DFT results

bare TiN(100), reaction [C4H9S]* + MoO2Br2 → Br* + [C4H9S]MoO2Br at a full inhibitor layer of butanethiol (bound by BuSH → C4H9S* + ½ H2; 5.6 per nm²), 1.78 nm² cell, gas at 10 Pa by transition-state theory on r²SCAN+rVV10 (remark: not checked against measurements; from a constrained structure, not a true saddle; other bonds change too; the reference layer relaxed to a lower form; the top may be a constrained point on the way into the layer; with estimated vibrations) -> base-10 logarithm of the per-site net rate in s⁻¹ at 250 °C, assuming no competing reactions -16.9, base-10 logarithm of the per-site net rate in s⁻¹ at 400 °C, assuming no competing reactions -13.5, base-10 logarithm of the per-site net rate in s⁻¹ at 550 °C, assuming no competing reactions -11.3
OH-terminated wz-CoO(0001), 5.7 bridge-bonded OH per nm², a model for cobalt's native oxide, reaction HfCl4 → HfCl3* + Cl* at a full inhibitor layer of (dimethylamino)trimethylsilane (bound by SiMe3(NMe2) + H* → SiC3H9* + C2H7N; 2.8 per nm²), at a gas pressure of 10 Pa, in a 1.40 nm² simulation cell by transition-state theory on rev-vdW-DF2//r²SCAN+rVV10 (remark: not checked against measurements; a product has no bond to the surface, and might desorb; a surface atom is drawn up, over an unknown barrier; the product can fall back, so it assumes a further step that takes 1 s; this method nearly closes the oxide's gap; with estimated vibrations) -> base-10 logarithm of the per-site net rate in s⁻¹ at 150 °C, assuming no competing reactions -17.8, base-10 logarithm of the per-site net rate in s⁻¹ at 250 °C, assuming no competing reactions -14.6, base-10 logarithm of the per-site net rate in s⁻¹ at 350 °C, assuming no competing reactions -12.4
Mo (110), bare, reaction C3H9Si* → CH3* + C2H6Si* at a full inhibitor layer of chlorotrimethylsilane (bound by SiMe3Cl → SiC3H9* + Cl*; 2.0 per nm²), slab cell with a surface area of 1.54 nm² by transition-state theory on optB88-vdW//r²SCAN+rVV10 (remark: r2SCAN+rVV10 missed its lab check on layers' densities and losses; faster ways of decomposing weren't searched; the product can fall back, so it assumes a further step that takes 1 s; the products may lie far above their lowest places; with estimated vibrations) -> base-10 logarithm of the per-site net rate in s⁻¹ at 150 °C, assuming no competing reactions -0.7, base-10 logarithm of the per-site net rate in s⁻¹ at 250 °C, assuming no competing reactions -0.6, base-10 logarithm of the per-site net rate in s⁻¹ at 350 °C, assuming no competing reactions -0.6, base-10 logarithm of the per-site net rate in s⁻¹ at 450 °C, assuming no competing reactions -0.6
Ru (0001), bare, reaction Ru(tmm)(CO)3 → C7H5O3Ru* + H* (by C-H scission; Ru(tmm)(CO)3 = tricarbonyl(trimethylenemethane)ruthenium) at a full inhibitor layer of 1-octanethiol (bound by OctSH → C8H17S* + ½ H2; 5.7 per nm²), less one molecule per cell,, at a gas pressure of 10 Pa, in a 1.57 nm² simulation cell by transition-state theory on rev-vdW-DF2//r²SCAN+rVV10 (remark: not checked against measurements; a higher saddle may lie on the way; assumes that the H is carried off; from a constrained structure, not a true saddle; the inhibitors move aside, over an unknown barrier; the reference layer relaxed to a lower form; the top may be a constrained point on the way into the layer; with estimated vibrations) -> base-10 logarithm of the per-site net rate in s⁻¹ at 150 °C, assuming no competing reactions -18.3, base-10 logarithm of the per-site net rate in s⁻¹ at 250 °C, assuming no competing reactions -15.1, base-10 logarithm of the per-site net rate in s⁻¹ at 350 °C, assuming no competing reactions -12.9
bare W(110), reaction MoO2Br2 → MoO2Br* + Br* at a full inhibitor layer of butanethiol (bound by BuSH → C4H9S* + ½ H2; 6.1 per nm²), 1.48 nm² cell, gas at 10 Pa by transition-state theory on r²SCAN+rVV10 (remark: not checked against measurements; from a constrained structure, not a true saddle; the adsorbed precursor is ionized, so this holds only at about one per cell; the inhibitors move aside, over an unknown barrier; the top may be a constrained point on the way into the layer; with estimated vibrations) -> base-10 logarithm of the per-site net rate in s⁻¹ at 250 °C, assuming no competing reactions -20.3, base-10 logarithm of the per-site net rate in s⁻¹ at 400 °C, assuming no competing reactions -16.0, base-10 logarithm of the per-site net rate in s⁻¹ at 550 °C, assuming no competing reactions -13.3
Cu (111), bare, reaction HfCp2Me2 → HfC11H13* + CH3* (HfCp2Me2 = bis(cyclopentadienyl)dimethylhafnium) at a full inhibitor layer of butanethiol (bound by BuSH → C4H9S* + ½ H2; 6.1 per nm²), less one molecule per cell,, at a gas pressure of 10 Pa, in a 1.48 nm² simulation cell by transition-state theory on optB88-vdW//r²SCAN+rVV10 (remark: not checked against measurements; a surface atom is drawn up, over an unknown barrier; from a constrained structure, not a true saddle; the final products' energy is unknown; the inhibitors move aside, over an unknown barrier; with estimated vibrations) -> base-10 logarithm of the per-site net rate in s⁻¹ at 150 °C, assuming no competing reactions -57.6, base-10 logarithm of the per-site net rate in s⁻¹ at 250 °C, assuming no competing reactions -46.9, base-10 logarithm of the per-site net rate in s⁻¹ at 350 °C, assuming no competing reactions -39.7
rutile SnO2(110) with 4.7 nm⁻² terminal OH and 4.7 nm⁻² bridging OH, reaction O-H* + MoCl5 → O-MoCl4* + HCl at a full inhibitor layer of (dimethylamino)trimethylsilane (bound by SiMe3(NMe2) + H* → SiC3H9* + C2H7N; 2.3 per nm²), at a gas pressure of 10 Pa, in a 1.29 nm² simulation cell by transition-state theory on rev-vdW-DF2//r²SCAN+rVV10 (remark: not checked against measurements; a higher saddle may lie on the way; from a constrained structure, not a true saddle; sensitive to the slab's thickness; with estimated vibrations) -> base-10 logarithm of the per-site net rate in s⁻¹ at 250 °C, assuming no competing reactions -18.9, base-10 logarithm of the per-site net rate in s⁻¹ at 400 °C, assuming no competing reactions -14.9, base-10 logarithm of the per-site net rate in s⁻¹ at 550 °C, assuming no competing reactions -12.2
amorphous HfO2 with 6.7 OH per nm², reaction O-H* + HfCp(OMe)3 → O-Hf(OMe)3* + CpH (HfCp(OMe)3 = (cyclopentadienyl)trimethoxohafnium) at a full inhibitor layer of butanethiol (bound by BuSH + OH* → C4H9S* + H2O; 3.3 per nm²), 1.19 nm² cell, gas at 10 Pa by transition-state theory on r²SCAN+rVV10 (remark: not checked against measurements; one patch of a glass that a learned potential made; with estimated vibrations) -> base-10 logarithm of the per-site net rate in s⁻¹ at 150 °C, assuming no competing reactions -15.9, base-10 logarithm of the per-site net rate in s⁻¹ at 250 °C, assuming no competing reactions -14.3, base-10 logarithm of the per-site net rate in s⁻¹ at 350 °C, assuming no competing reactions -13.1